Formula & Symmetry & Theory & Remark & Energy of mixing from Sr2Bi and La2Bi in the I4/mmm structure [meV/atom] \\
\hline
BiLaSr & Imm2 & r2SCAN+rVV10 & doubtful: it includes the strain energy of another functional's geometry & 113.4 \\